formula	symmetry	case	method	remark	result
bare Mo(110)	-	reaction [C8H17S]* + Mo(CO)6 → [C8H17S]Mo(CO)5* + CO at a full inhibitor layer of 1-octanethiol (bound by OctSH → C8H17S* + ½ H2; 5.9 per nm²), 1.54 nm² cell, gas at 10 Pa	transition-state theory on rev-vdW-DF2//r²SCAN+rVV10	not checked against measurements; a higher saddle may lie on the way; from a constrained structure, not a true saddle; the top may be a constrained point on the way into the layer; with estimated vibrations	Arrhenius activation energy for reaction from the adsorbed state (250 °C) 3.39 eV; log10 of the forward rate constant from the adsorbed state (s⁻¹) at 250 °C -23.6; log10 of the reaction probability per surface collision at 250 °C -38.2
alpha-Al2O3	R-3c	interstitial Al, charge -2, spin 1/2, about C3 symmetry, nucleus: Al with 3 O at 1.80 Å and 1 Al at 2.25 Å, part of the defect, 2.42 Å from the atom with the most spin	PBEsol on HSE06 geometries	the state is in doubt	quadrupole coupling constant CQ(²⁷Al) -22.1 MHz; atomic spin population (Voronoi partitioning) 0.297 electrons
the reaction CO* → C* + O* on Ir(211)	-	-	rev-vdW-DF2	-	dTS(C-O), breaking bond 1.97 Å; rigid-slab imaginary frequency at the first-order saddle point, given as a positive number 333 1/cm; net QTAIM charge on the adsorbate in the transition state -1.01 e; ZPE correction to the forward barrier -0.06 eV
fluorinated wurtzite ZnO(10-10), with 11.9 F per nm²	-	ligand transfer F* + HI → I* + HF, which hands I to a top Zn atom (originally bonded to 4 F and 1 O), 1.34 nm² cell	RPBE//r²SCAN+rVV10	not checked against measurements; the surface is metastable, as it has a lower form	binding energy of the reactant on the surface before reaction (negative if bound) 0.34 eV; ΔE (separated reactants → separated products) -0.60 eV; reaction energy to the adsorbed products, referenced to the separated reactants, excluding desorption -0.33 eV; energy to desorb the gaseous product -0.27 eV
model SiOCH: methylated a-SiO₂, 2.8 Si-CH₃ nm⁻², 1.4 OH nm⁻²	-	reaction C-H* + RuO4 → C-(RuO4·H)* at a full inhibitor layer of (dimethylamino)trimethylsilane (bound by SiMe3(NMe2) + H* → SiC3H9* + C2H7N; 0.7 per nm²), supercell area 1.45 nm², p_gas = 10 Pa	transition-state theory on r²SCAN+rVV10	not checked against measurements; one patch of a glass that a learned potential made; the slab may have a lower form; with estimated vibrations	Arrhenius activation energy for reaction from the adsorbed state (250 °C) 1.26 eV; log10 of the pre-exponential factor for the reaction from the adsorbed state in s⁻¹ at 250 °C 11.8; log10 of the forward rate constant from the adsorbed state (s⁻¹) at 250 °C -0.3; log10(k_−1/s⁻¹) for the reverse step at 250 °C -1.6; lg(rf / s⁻¹) per site, reverse reaction excluded, T = 250 °C -6.8
gas-phase dissociation PdCp(OH)⁺ → Pd(OH) + Cp⁺	-	-	ωB97M-V//ωB97X-D3(BJ)	not checked against measurements	ΔE_diss(0 K) 2.92 eV
monoclinic (P21/c) HfO2 with Sn on 18.8% of the cation sites	-	stress-free, one quasi-random Hf26Sn6O64 cell	r²SCAN+rVV10	not checked against measurements	pseudocubic lattice parameter, shortest axis 5.104 Å; intermediate edge length of the pseudocubic cell 5.141 Å; longest edge of the pseudocubic cell 5.312 Å
amorphous-phase InGaZnO₄	-	O atom (neighbours Ga at 2.00 Å (which has 4 O), Zn at 2.08 Å (4 O), In at 2.09 Å (4 O), Zn at 2.14 Å (4 O); 3.72 Å from the defect) at interstitial H (charge -1; as H on metal; nearest metals Zn at 1.6 Å, Ga at 1.9 Å, Zn at 2.7 Å, Zn at 3.0 Å and Zn at 3.6 Å)	LAK ΔSCF on r²SCAN geometries	not checked against measurements; a learned potential made the glass; usually not the lowest form at this charge; without the cell's charged background, about 0.2 eV higher per unit of positive charge	O 1s core-level binding energy shift relative to the O average in the defect-free film 0.38 eV
gaseous Ru(C2Me2)(CO)4⁻	-	doublet, in loosely held pieces, anion of: (2-butyne)tetracarbonylruthenium	ωB97X-D3(BJ)	-	ZPE 3.188 eV
CH(SiI₃)CHCHCHCH ring adsorbed on Co/Si-terminated CoSi(100)	-	-	optB88-vdW//rev-vdW-DF2	the same calculation in rev-vdW-DF2 missed its lab check	E_ads (negative if bound) -2.29 eV; formation energy referenced to gas-phase HI, SiH₄, CH₄ and H₂ 1.42 eV
Si	Fd-3m	interstitial Si at the Lomer edge dislocation, Burgers vector 1/2⟨110⟩, line along ⟨110⟩, glide plane (001), core structure: 5/7 ring, one defect per 15.4 Å of line	DFT-r2SCAN	this method missed its lab check; the crystal between the cell's cores is strongly sheared	segregation energy to the dislocation with EF at VBM + 0.21 eV, sign chosen so that positive means attraction 1.64 eV; segregation energy to the dislocation with EF at VBM + 0.54 eV, sign chosen so that positive means attraction 2.30 eV
Ru(0001)-p(2×2)-O (θ = 1/4, hcp sites)	-	surface Ru atom (bonded to H and 9 Ru; 1.2 Å below the adsorbate-free surface's top heavy atom) beside reacted SiH2(NMe2)2 (split into C4H12N2Si (on O and Ru) and 2 × H (on Ru)), θ = 0.99 nm⁻²	r²SCAN+rVV10	other products may be lower	interatomic distance between bonded Ru and H atoms 1.87 Å; minimum bond distance r_min(Ru–Ru) 2.56 Å; maximum Ru–Ru bond length 2.72 Å
isolated Ni atom on free-standing monolayer 1H-MoS₂ with one Re-for-Mo substitution	-	-	r²SCAN+rVV10	not checked against measurements	trans-sheet penetration energy barrier measured from the as-landed position 2.95 eV
amorphous phase of In-Ga-Zn-O with 1:3:2 cation stoichiometry	-	O atom (neighbours Ga at 1.83 Å (which has 4 O), Ga at 1.89 Å (4 O), Zn at 2.01 Å (4 O)), melt-quench model no. 4, without defects	HSE06 ΔSCF on r²SCAN geometries	not checked against measurements; a learned potential made the glass	O 1s core-level binding energy shift relative to the O average in the defect-free film 0.15 eV
bare W(110)	-	reaction Mo(C6H6)2 → Mo(C6H6)* + C6H6* at a full inhibitor layer of acetic acid (bound by AcOH → C2H3O2* + ½ H2; 7.4 per nm²), less one molecule per cell,, 1.48 nm² cell, gas at 10 Pa	transition-state theory on optB88-vdW//r²SCAN+rVV10	not checked against measurements; a lower path may exist; a surface atom is drawn up, over an unknown barrier; from a constrained structure, not a true saddle; the inhibitors move aside, over an unknown barrier; with estimated vibrations	log10 of the forward rate constant from the adsorbed state (s⁻¹) at 250 °C -67.1
Mg₃Ru₂	No. 213	DFT-r2SCAN optimised crystal structure	r²SCAN + spin-orbit coupling	-	ballistic conductance per unit area across the (001) plane 0.220 ×10¹⁵ S/m²; ballistic conductance per unit area across the (110) plane 0.230 ×10¹⁵ S/m²; ballistic conductance per unit area across the (111) plane 0.243 ×10¹⁵ S/m²